Computed values

HSEsol run on Nb5Fe intermetallic in P4/mmm finished: average volume per atom = 16.6 Å3/atom
PET-MAD-S 1.6 (machine-learned potential) run on RbCa2O6At in R-3 finished: Hill shear modulus = 27.77 GPa, VRH Young's modulus = 71.80 GPa, stiffness matrix element C11 = 107.2 GPa, stiffness matrix element C12 = 48.50 GPa, stiffness matrix element C13 = 26.10 GPa, stiffness matrix element C33 = 106.0 GPa
DFT (PBEsol) run on LuZnGa3 in I4mm, on the lattice of LaZnGa3 (remark: doubtful) finished: Drude plasma frequency for light polarized along c = 4.595 eV
PBEsol+DMFT run on Ti2Co3 intermetallic in I4/mmm, at the lattice parameters of Fe2Co3 finished: largest paramagnetic-state d-shell local moment at long times = 0.351 μB, largest instantaneous d-electron local moment = 1.619 μB, quasiparticle mass renormalization = 1.634